Calculated properties

compound; case; theory; remark; result
B1 ZrN; Co_Zr; DFT-r2SCAN; not checked against measurements; "m_loc (solute) 2.0 Bohr magnetons; ΔM_tot (defective minus pristine cell) 2.3 Bohr magnetons; slope of the defect formation energy versus biaxial strain in the (001) plane (tensile positive) 87 meV/%; strain coefficient of the formation energy for uniaxial stress along [100], tension positive 36 meV/%"
tetragonal ZrO2:Se (P42/nmc), 3.12% anion-site substitution; variable-cell relaxation to zero stress, Zr32O62Se2 supercell; DFT (LDA); "the same calculation in r2SCAN+rVV10 missed its lab check; the tetragonal cell is distorted, and is tetragonal only on average; the cell is held, and may deform if free"; "εr^S (static, mean) 46.0; lowest principal static dielectric constant at constant strain 21.7; intermediate principal component of the static permittivity tensor (clamped) 44.0; highest principal component of the static clamped-strain permittivity 72.2"